chalcopyrite beryllium silicon nitride | DFT-LDA | effective mass of electrons: 0.35 m0
O6Si2Sn (space group C222, #21), at 4 GPa | DFT (PBE) | effective mass of electrons: 0.63 m0
Ga2O5Si (space group Pnma, #62) | DFT (PBEsol) | effective mass of electrons: 0.33 m0
N4SiTi2 (space group Cc, #9) | DFT (PBEsol) | effective mass of electrons: 1.62 m0